Q: What does PBEsol give for In5GaAlAsSb6 [Cm, No. 8]?
A: The formation energy is -0.09 eV per atom.

Task: estimate the TM result for NaBaSF [P4/nmm, No. 129] (ε_[001] = +2.4%, uniaxial).
Answer: calculated Eg 3.35 eV

Task: estimate the PBEsol result for LiHg2TlSe2S2 [C2].
Answer: V/N 26.0 Å^3/atom

Q: What does PBEsol give for AlP [P42/mnm, No. 136] (remark: doubtful)?
A: The Grüneisen constant γ at room temperature is 0.314.

Task: estimate the PET-MAD-S 1.6 (machine-learned potential) result for Rb2PdAsP [P21/m, No. 11] ((001) plane strained biaxially by +2.4%).
Answer: V/N 30.3 Å^3/atom

Q: What does PBEsol give for Ca2MgSe3 [P-3m1, No. 164]?
A: The hole effective mass mh* harmonically averaged over directions is 0.391 m0, the G_Hill is 35.05 GPa, the VRH Young's modulus is 86.94 GPa, the C11 is 99.31 GPa and the C12 is 32.31 GPa.

Task: estimate the r2SCAN+D3(BJ) result for In2GaAsBi2 [Imm2] (on the lattice of In2GaAsSb2).
Answer: DOS within ~0.2 eV of EF 0.051 states/eV per atom

Task: estimate the r2SCAN+rVV10 result for Au3InAl2 [P4/mmm, No. 123].
Answer: formation energy -0.19 eV per atom

Task: estimate the PBEsol result for Y2AgCu [P4/mmm, No. 123].
Answer: DOS within ~0.2 eV of EF 0.615 states/eV per atom, average Fermi velocity 5.406 10⁵ m/s, G_Hill 31.23 GPa, VRH Young's modulus 82.55 GPa, C11 122.7 GPa and C12 46.61 GPa

Q: What does r2SCAN+rVV10 give for AlSiTe3 [C2/m, No. 12] ((001) biaxial strain, ε∥ = +1.5%, ε⊥ = 0) (remark: without LO-TO splitting)?
A: The highest Γ-point phonon frequency is 500 cm^-1.

Task: estimate the PBEsol result for LiTaIrAl [F-43m, No. 216] ((001) plane strained biaxially by +3%) (remark: doubtful).
Answer: orientationally averaged electronic relative permittivity εr,∞ 21.54 and directionally averaged long-wavelength refractive index 4.641

Task: estimate the PBEsol result for Cs2La2SSe3 [P3m1].
Answer: lowest Γ-point phonon frequency excluding acoustic modes (imaginary reported as negative) 32.06 cm^-1, orientationally averaged electronic relative permittivity εr,∞ 5.369, directionally averaged long-wavelength refractive index 2.317 and birefringence (ne − no) -0.204